Simulation summary

Formula, Symmetry, Case, Functional, Remark, net spin magnetization summed over all As sites [electrons], net spin magnetization summed over all Be sites [electrons], net spin magnetization summed over all Ga sites [electrons], net spin magnetization summed over all O sites [electrons]
zinc-blende gallium(III) arsenide, "F-43m, no. 216", "beryllium substituting for gallium adjacent to oxygen substituting for arsenic, q = -1, S = 1/2, approximate Cs symmetry", DD-PBE0 on HSE06 geometries, this charge is never the stable one, 0.33, 0.01, 0.58, 0.08